DFT results

Ba3Sm4O9 (No. 146) by r²SCANh → ΔH_f -3.37 eV atom⁻¹
RbCoO2 (No. 33) by r2SCAN → ΔH_f -1.42 eV atom⁻¹
TiV2O6 (No. 13) by r²SCAN+U → ΔH_f -2.73 eV atom⁻¹
CdSnSb2 (No. 14) by r²SCAN+rVV10 → ΔH_f 0.06 eV atom⁻¹
GeSi2Se6 (P-4n2) by r²SCAN+rVV10 → ΔH_f -0.41 eV atom⁻¹
Mg3Al2Sb2 (R-3m) by r²SCAN+rVV10 → ΔH_f -0.22 eV atom⁻¹
Cu5V2O10 (P21/c) by r²SCAN+U → ΔH_f -1.44 eV atom⁻¹
Mn5NiSi6 (P21) by r2SCAN → ΔH_f -0.34 eV atom⁻¹
MoPt3P5 (Pca21) by r²SCAN+rVV10 → ΔH_f -0.62 eV atom⁻¹
bismuth indate (BiInO3) (No. 15) by r2SCAN → ΔH_f -1.54 eV atom⁻¹
Ba2NbMoO6 (No. 225) by HSE06 → ΔH_f -2.75 eV atom⁻¹
SrCrCoPdP3 (No. 7) by r2SCAN → ΔH_f -0.72 eV atom⁻¹